Calculated properties

* In6Ir [P4/mmm, tetragonal], (001) biaxial strain, ε = -2%: r2SCAN strain normal to the (001) plane 2.797 %
* Sr2GeO4 [I4/mmm, tetragonal], (001) biaxial strain, ε = +1.5%: r2SCAN strain normal to the (001) plane -0.975 %
* Ti2CuGe [P4/mmm], +1% biaxial strain in the (001) plane: r2SCAN strain normal to the (001) plane -1.262 %
* PbSiGe6 [I-4, tetragonal], (001) biaxial strain, ε = +2%: r2SCAN strain normal to the (001) plane -1.535 %